Computed values

* rhombohedral Li3AgAl4O8 (#166): r²SCAN+D4 electron effective mass m* 0.70 m0
* Rb2MoOCl5 (I4mm), +2% biaxial strain in the (110) plane, other dimensions held: GGA-PBEsol (remark: doubtful) electron effective mass m* 1.78 m0
* monoclinic Ca5MgTe5S (#8), +1.5% (100) biaxial strain, out-of-plane dimension fixed: r²SCAN (remark: doubtful) electron effective mass m* 0.40 m0
* triclinic Au3Cu3P2S8 (#1): r²SCAN electron effective mass m* 0.85 m0